DFT results

tetragonal VNi2Si3 (space group P-4m2) by HSE06 -> bulk elastic modulus 183 GPa
NbNi (space group P21/m) by PBEsol -> bulk elastic modulus 210 GPa
monoclinic PbSnSeS (space group C2/m) by PBEsol -> bulk elastic modulus 57 GPa
orthorhombic Sn2Ge3 (space group Imm2) by SevenNet-l3i5 (machine-learned potential) -> bulk elastic modulus 54 GPa
trigonal BaPtSO6 (space group P312) by PET-OMat-S (machine-learned potential) -> bulk elastic modulus 107 GPa
orthorhombic GaAl4As4Sb (space group Imm2) by PET-OMAD-S (machine-learned potential) -> bulk elastic modulus 62 GPa
rhombohedral CdIn2GeO6 (space group R-3) by PBEsol -> bulk elastic modulus 143 GPa
orthorhombic VW3 (space group Immm) by SevenNet-0 (machine-learned potential) -> bulk elastic modulus 291 GPa
orthorhombic TiVTaC3 (space group Imm2) by SevenNet-l3i5 (machine-learned potential) -> bulk elastic modulus 299 GPa
CaCo2SiP (space group I4mm) by PBEsol -> bulk elastic modulus 131 GPa
tetragonal Ir3NiSi2 (space group P-4m2) by PET-OMat-S (machine-learned potential) -> bulk elastic modulus 225 GPa
ZrCu2Sn2 (space group I4/mmm) by PBEsol -> bulk elastic modulus 107 GPa
tetragonal In3GaAl2Sb6 (space group P-4m2) by PET-OMAD-S+D3(BJ) (machine-learned potential) -> bulk elastic modulus 50 GPa
SrRu2GeP (space group I4mm) by HSE06 -> bulk elastic modulus 85 GPa
orthorhombic NbV2Si6 (space group C222) by PBEsol -> bulk elastic modulus 186 GPa
NiAlGa (space group Amm2) by PBEsol -> bulk elastic modulus 122 GPa